Computed values

r2SCAN+rVV10 predicts that 4L GaSe (AbbA BccB CbbC AccA stacking) (stacking listed bottom to top, anions in uppercase) has a lattice constant (fixed at the lone layer's) of 3.751 Å.